DFT results

Task: estimate the transition-state theory on optB88-vdW//r2SCAN+rVV10 result for the reaction nPrCOOH → C4H7O2* + H* (by O-H scission; nPrCOOH = butanoic acid) on clean Cu(111) surface (0.88 nm² cell, gas at 10 Pa) (remark: r2SCAN+rVV10 missed its lab check on sticking probabilities).
Answer: Arrhenius activation energy referenced to the adsorbed state at 250 °C 0.57 eV, base-10 logarithm of the unimolecular rate constant from the adsorbed state in s⁻¹ at 250 °C 7.3, log10 of the backward rate constant (s⁻¹) at 250 °C 4.5 and log10 of the reaction probability at 250 °C -3.6

Task: estimate the r²SCAN result for an O atom (bonded to 2 In and 1 Ga at 1.80 to 2.20 Å) in a-InGaZnO$_4$ at a low density of 5.24 g/cm³ (defect-free, quenched sample 7) (remark: such values missed their lab check; a learned potential made the glass).
Answer: nuclear quadrupole coupling constant C_Q of ¹⁷O 4.62 MHz and EFG asymmetry parameter η 0.71

Task: estimate the PBE0-D3(BJ) result for the gas-phase reaction MoCl5(NMe2) → MoCl5 + NMe2.
Answer: d(Mo-N) to the leaving ligand in the reactant 1.948 Å, overall Wiberg-Mayer bond order between the leaving ligand and the rest of the complex 1.10, relaxed force constant (1/compliance constant) of the scissile bond 282 N/m, Σq_Bader over the atoms of the leaving ligand, reactant state -0.03 e and electronic dissociation energy to unrelaxed fragments 247 kJ mol⁻¹

Q: What does ωB97M(2) with measured sublimation enthalpies give for the reaction Mo(PhMe)2(g) + 6 CH3CH2OH(g) → Mo(s) + 6 CH3CHO(g) + 7 C2H4(g) (remark: the same calculation in ωB97M-V missed its lab check)?
A: The heat of reaction at 298 K (ΔH) is 6.17 eV.

Q: What does r2SCAN + a Boltzmann size-effect model give for ZrSi2-type HfSi$_2$ ((010) top surface, current along [001], single crystal with fully diffuse surfaces) (remark: not checked against measurements; its bulk resistivity comes from a calculation that missed its lab check)?
A: The 295 K resistivity of a square nanowire, 5 nm × 5 nm cross-section is 39.9 μΩ cm, the 295 K resistivity of a square nanowire, 10 nm × 10 nm cross-section is 25.9 μΩ cm and the 295 K resistivity of a square nanowire, 20 nm × 20 nm cross-section is 18.7 μΩ cm.

Q: What does transition-state theory on HSE06-D3(BJ)//r2SCAN+rVV10 (no better than guessing on published processes) give for the initial uptake of Mo(CO)6 with no inhibitor on Cl/Si(100)-(2×1) (1 Cl per dimer atom) vs a-SiO$_2$ (OH density 4.1 nm⁻²) (precursor at 10 Pa) (remark: r2SCAN+rVV10 missed its lab check on sticking probabilities; first steps on ideal surfaces, not a film's selectivity; one patch of a glass that a learned potential made; the slab has a lower form; this approach missed its lab check on selectivity)?
A: The common logarithm of the Cl-terminated Si to SiO$_2$ uptake-rate ratio at T = 150 °C is -8.9, the common logarithm of the Cl-terminated Si to SiO$_2$ uptake-rate ratio at T = 250 °C is -6.9 and the common logarithm of the Cl-terminated Si to SiO$_2$ uptake-rate ratio at T = 350 °C is -5.6.

Task: estimate the scalar-relativistic ωB97M-V result for a free pair of neutral arsenic and tantalum atoms (lowest electronic state found, head-on collision, by centre-of-mass energy) (remark: not checked against measurements; lacks spin-orbit coupling, which matters here).
Answer: classical turning point at 1 eV 1.813 Å, classical turning point at 3 eV 1.747 Å, classical turning point at 10 eV 1.610 Å, classical turning point at 30 eV 1.406 Å and classical turning point at 100 eV 1.136 Å

Task: estimate the rev-vdW-DF2//r2SCAN+rVV10 result for the reaction [C5H7O2]* + HfCl4 → Cl* + [C5H7O2]HfCl3* at a full inhibitor layer of acetylacetone (enol) (bound by Hacac + OH* → C5H7O2* + H2O; 2.0 per nm²), less one molecule per cell, on amorphous TiO2 with 4.1 OH per nm² (1.46 nm² cell) (remark: not checked against measurements; one patch of a glass that a learned potential made).
Answer: ΔE$_{rxn}$ (separated reactants → adsorbed products) -0.91 eV

Q: What does ωB97M-V//PBE0-D3(BJ) give for the gas-phase reaction VEt4 + NH3 → VEt3(NH2) + C2H6 (remark: not checked against measurements; the barrier from the reactants' complex may be much higher)?
A: The Δ‡H (one step, 298 K, from separated reactants) is 74.4 kJ mol⁻¹, the ΔG^‡ at 298 K, 1 bar for one step, referenced to isolated reactants is 124 kJ mol⁻¹, the ΔG^‡ at 500 K, 1 bar for one step, referenced to isolated reactants is 157 kJ mol⁻¹ and the ΔG^‡ at 700 K, 1 bar for one step, referenced to isolated reactants is 188 kJ mol⁻¹.

Task: estimate the optB88-vdW//rev-vdW-DF2 result for the dissociation of Al(acac)(CH$_3$)* into Al(CH$_3$)* and acac* on Al/Sc-terminated Al$_3$Sc(111) (acac: acetylacetonate) (remark: this method puts whole depositions too far uphill).
Answer: ΔE$_r$ (each adsorbed species calculated separately) 0.20 eV

Task: estimate the B2GP-PLYP-D3(BJ)//ωB97X-D3(BJ) result for the gas-phase dissociative electron attachment e⁻ + Ta(NtBu)(NEt2) → Ta(NEt2) + NtBu⁻ (remark: not checked against measurements; spin-contaminated).
Answer: thermodynamic threshold (T = 0 K) 6.09 eV

Task: estimate the rev-vdW-DF2 result for a single Hf-for-Si substitution in the terminating Si plane of TaSi$_2$(10$\bar{1}$2).
Answer: z(Hf) − z(top atoms of clean surface) 0.42 Å, off-center displacement of Hf 0.65 Å, nearest-neighbor Hf–Si distance 2.63 Å, nearest-neighbor Hf–Ta distance 2.77 Å, net charge on hafnium (Bader partitioning) 0.77 e and maximum host-atom displacement 0.18 Å

Q: What does r2SCAN+rVV10 give for the etch step F2(g) → F (on a further Si) + F (on its neighbour Ge and a further Si), with the surface's Ge-Si parted (the first reaction of F2 near the Ge-Ge back bond of (*Ge)2GeF2; once the site has reacted with 1 F2) on Si0.5Ge0.5(100)-(2×1), with one F on each dimer atom (1.22 nm² cell) (remark: one random arrangement of the alloy; the saddle may be that of another motion)?
A: The F-F interatomic distance at the saddle point, a bond the reaction breaks is 1.41 Å and the lower bound on the imaginary frequency of the transition state is 62 cm-1.

Q: What does ωB97M-V/SMD//B3LYP-D4 give for the first transition state in the aqueous cleavage of the Si-C bond of Si(OSiH3)2(OH)-CH3 (a cluster model of a low-k organosilicate) by OH⁻ (3 further explicit waters, etchant at 1 mol/L, associative path; at this point: Si-O forms and H transfer)?
A: The Si(central)–C(leaving) Wiberg index is 0.79, the charge of the central Si in Knizia's intrinsic atomic orbital scheme is 1.80 e, the IAO partial charge of the leaving carbon atom is -0.92 e and the WBI(Si–O, forming) is 0.17.

Task: estimate the PBE0-D3(BJ)//ωB97X-D3(BJ) result for gaseous IrCl(NH2)⁻ (triplet, anion of: amidochloroiridium) (remark: the singlet is spin-contaminated, so the true gap may differ much).
Answer: relative electronic energy of the singlet (triplet = 0) 0.17 eV

Q: What does PBE0-D3(BJ) give for the gas-phase reaction Al(CH3CH(CH2)CH3)I2 → AlI2 + CH3CH(CH2)CH3 (remark: not checked against measurements)?
A: The enthalpy change for the reaction at 298 K is 303.6 kJ mol⁻¹ and the molar reaction entropy at 298 K, 1 bar is 185 J/(mol K).